Computed values

At the ωB97M-V/SMD//B3LYP-D4 level, the aqueous reaction SiF₃-NHSi(NH₂)₃ + HF + H₃O⁺ (Si–N cleavage, silicon nitride cluster model) (with 3 extra water molecules treated explicitly, 1 mol L⁻¹ preassembled etchant, via an associative pathway) (remark: this method missed its lab check) shows an electronic energy of the third intermediate relative to the separated reactants (adduct) of -177.8 kJ/mol, an electronic energy of the fourth transition state relative to the separated reactants (H transfer) of -168.0 kJ/mol, an electronic energy of the fourth intermediate relative to the separated reactants (adduct) of -172.8 kJ/mol, an electronic energy of the fifth transition state relative to the separated reactants (Si-N breaks) of -157.4 kJ/mol and an electronic energy of the product complex relative to the separated reactants of -181.4 kJ/mol.

According to ωB97M-V/SMD//B3LYP-D4, Si-N bond breaking by acid hydrolysis (H₃O⁺ in water, Si3N4 cluster model SiF₃-N(SiH₃)₂) (associative pathway, 6 additional explicit waters, etchant concentration 1 mol/L) (remark: this method missed its lab check; probably too high, as the hydronium must stay beside the bond) has an electronic energy of the third intermediate relative to the separated reactants (adduct) of -60.5 kJ/mol, an electronic energy of the fourth transition state relative to the separated reactants (Si-N breaks) of -43.9 kJ/mol and an electronic energy of the product complex relative to the separated reactants of -78.0 kJ/mol.

According to ωB97M-V/SMD//B3LYP-D4, the aqueous cleavage of the Si-O bond of Si(OH)F2-OSiH3 (a cluster model of SiO2) by water (4 further explicit waters, in pure water, associative path) (remark: this method missed its lab check) has an electronic energy of the third intermediate relative to the separated reactants (adduct) of -22.7 kJ/mol, an electronic energy of the fourth transition state relative to the separated reactants (Si-O breaks) of -24.0 kJ/mol and an electronic energy of the product complex relative to the separated reactants of -37.9 kJ/mol.

At the ωB97M-V/SMD//B3LYP-D4 level, Nb–O bond cleavage in NbO(OH)₂-ONbO(OH)₂ (a cluster model of Nb₂O₅) by H₂O₂ in aqueous solution with the reagent's O–O bond left intact (1 M etchant, 3 more waters treated explicitly, bond from the metal to the incoming group forms first) (remark: this method missed its lab check; includes the metal's uptake of water; the metal may hold too few waters; forms with a further bridge, which can be much lower, were left out) shows an electronic energy of the third intermediate relative to the separated reactants (with the bond whole and a new group other than water on the metal) of -131.1 kJ/mol.

At the ωB97M-V/SMD//B3LYP-D4 level, the attack of two HF on the Si–N bond of Si(OSiH₃)(NH₂)₂–NHSiH₃ (SiON cluster model) in water (with 3 extra water molecules treated explicitly, 1 mol L⁻¹ preassembled etchant, via an associative pathway) (remark: this method missed its lab check) shows an electronic energy of the third intermediate relative to the separated reactants (adduct) of -155.6 kJ/mol, an electronic energy of the fourth transition state relative to the separated reactants (2 H transfers) of -118.3 kJ/mol, an electronic energy of the fourth intermediate relative to the separated reactants (adduct) of -153.0 kJ/mol, an electronic energy of the fifth transition state relative to the separated reactants (2 H transfers) of -131.4 kJ/mol, an electronic energy of the fifth intermediate relative to the separated reactants (adduct) of -186.0 kJ/mol and an electronic energy of the sixth transition state relative to the separated reactants (Si-N breaks) of -158.8 kJ/mol.

According to ωB97M-V/SMD//B3LYP-D4, aqueous H₃PO₄-mediated cleavage of Si-O in SiF₃-OAl(OH)₃⁻, a cluster mimicking Al silicate (associative pathway, 3 additional explicit waters, etchant concentration 1 mol/L) (remark: this method missed its lab check; includes the metal's uptake of water; the metal may hold too few waters; forms with a further bridge, which can be much lower, were left out) has an electronic energy of the third intermediate relative to the separated reactants (adduct) of -98.8 kJ/mol, an electronic energy of the fourth transition state relative to the separated reactants (H transfer) of -73.3 kJ/mol, an electronic energy of the fourth intermediate relative to the separated reactants (adduct) of -87.6 kJ/mol, an electronic energy of the fifth transition state relative to the separated reactants (Si-O breaks) of -59.1 kJ/mol and an electronic energy of the product complex relative to the separated reactants of -87.3 kJ/mol.

At the ωB97M-V/SMD//B3LYP-D4 level, the aqueous cleavage of the Si-N bond of SiF3-NHSi(NH2)3 (a cluster model of silicon nitride) by OH⁻ (3 further explicit waters, etchant at 1 mol/L, associative path) (remark: this method missed its lab check) shows an electronic energy of the third intermediate relative to the separated reactants (adduct) of -108.3 kJ/mol, an electronic energy of the fourth transition state relative to the separated reactants (Si-N breaks) of -106.9 kJ/mol and an electronic energy of the product complex relative to the separated reactants of -178.6 kJ/mol.

At the ωB97M-V/SMD//B3LYP-D4 level, Si–N bond cleavage by aqueous HF₂⁻ in the silicon nitride cluster model SiF₃-N(SiH₃)₂ (associative pathway, 2 additional explicit waters, etchant concentration 1 mol/L) (remark: this method missed its lab check) shows an electronic energy of the third intermediate relative to the separated reactants (adduct) of -143.9 kJ/mol, an electronic energy of the fourth transition state relative to the separated reactants (Si-N breaks) of -117.7 kJ/mol and an electronic energy of the product complex relative to the separated reactants of -149.7 kJ/mol.